Q: What does Boltzmann equation in PET-MAD, on a structure that the potential relaxed and DFT didn't give for Li3Nb2Mo2Ru4GaGe3 (Cm) (temperature: 300)?
A: The direction-averaged lattice thermal conductivity at 300 K from the phonon BTE with a machine-learning interatomic potential is 14.07 W/m-K, the lattice thermal conductivity (LTC) along the highest-LTC direction, MLFF-based BTE, 300 K is 15.50 W/m-K, the phonon thermal conductivity κ_ph in the direction where it is lowest, from the Boltzmann equation with an ML potential at 300 K is 13.20 W/m-K, the κ_ph anisotropy ratio (max/min, 300 K, MLFF + BTE) is 1.17, the average isotopically pure lattice thermal conductivity at 300 K (BTE, machine-learning potential) is 15.13 W/m-K and the MLIP-predicted mean relative line width of the phonon modes at 300 K from the Peierls-Boltzmann equation is 0.43 %.

Task: estimate the r2SCAN result for the (031) surface of Zn3Ga4N6 (Pnnm).
Answer: E_vac − E_VBM 5.43 eV

Q: What does r2SCAN give for Sc3BiN (Pm-3m)?
A: The atomic volume is 18.1 A^3/atom.

Q: What does r2SCAN give for Cs5Ga2 (P4/mmm)?
A: The atomic volume is 76.8 A^3/atom.